Q: What does r²SCAN give for K2Fe5Se5 in I4/m?
A: The bulk modulus B0 is 31 GPa.

Task: estimate the r²SCAN result for ScTcGa in Imma.
Answer: bulk modulus B0 149 GPa

Q: What does r²SCAN give for Cu6MgO8 in Fm-3m?
A: The bulk modulus B0 is 148 GPa.

Q: What does r²SCAN give for Cu2MnIn in Fm-3m?
A: The bulk modulus B0 is 111 GPa.

Task: estimate the r²SCAN result for Ti2GaN in P63/mmc.
Answer: bulk modulus B0 172 GPa
Experiment gives it a bulk modulus of 189 GPa (hexagonal, fit to compression data up to about 50 GPa).

Task: estimate the r²SCAN result for Ti10CrSb5 in I422.
Answer: bulk modulus B0 117 GPa

Q: What does r2SCAN+U give for Rb2MnF6 in P63mc?
A: The bulk modulus B0 is 26 GPa.

Q: What does GGA-PBEsol give for Nb5Pd4P4 in I4/m?
A: The bulk modulus B0 is 216 GPa.